| Crystal | Space group | System | Functional | Remark | Result | measured |
|---|---|---|---|---|---|---|
| Ti5Ga | Cmmm | - | HISS | - | mean atomic volume 16.5 A^3/atom | - |
| SrMg2InGa | Fmm2 | - | GGA-PBEsol | - | mean atomic volume 25.4 A^3/atom | - |
| BeZnTe2 | Cm | - | GLLB-SC | - | electron band mass 0.43 m_0 | - |
| NaMgIrH6 | F-43m | - | SCAN | - | electron band mass 0.50 m_0 | - |
| GaAlInB2N5 | Cm | -1.6% biaxial strain in the (001) plane | r2SCAN+D3(BJ) | - | mean clamped-ion dielectric constant 5.465; n_∞ (orientational average) 2.338 | - |
| ZrRuTe | F-43m | - | r²SCAN | - | cell parameter a 6.292 Å; ρ_calc 8.530 g/cm3; mean nearest-neighbour (NN) spacing 2.724 Å | - |
| Mg2Si | P4/nmm | - | r²SCAN | - | cell parameter a 4.165 Å; lattice constant c 6.887 Å; ρ_calc 2.132 g/cm3; mean nearest-neighbour (NN) spacing 2.688 Å | Mg2Si (Fm-3m): density = 1.99 g/cm³ (300 K) |
| In2Se2S | Cm | - | HSE06+D3(BJ) | - | lowest zone-center optical phonon frequency (negative if imaginary) 36.42 1/cm | - |
| TiWSi2O8 | Imm2 | - | rVV10 | - | total magnetic moment per atom 0.05 μB/atom | - |
| B2PSb | P-4m2 | - | HSE | - | lowest zone-center optical phonon frequency (negative if imaginary) 218.9 1/cm | - |
| Ag2Al2STe3 | C2 | - | GGA-PBEsol | - | hole effective mass (harmonic mean over directions) 0.270 m_0; arithmetic mean of the Voigt and Reuss shear moduli 18.02 GPa; isotropic Young's modulus in the Voigt–Reuss–Hill (VRH) scheme 48.60 GPa; Poisson's ratio ν_H in the Hill approximation 0.349; speed of sound (longitudinal, polycrystalline) 3.859 km s⁻¹; transverse wave speed c_T in a polycrystalline solid 1.859 km s⁻¹ | - |
| TiV2Ga3 | Cmmm | +2.4% uniaxial strain along [010] | HSE | without LO-TO splitting | highest Γ-point phonon frequency 325 1/cm | - |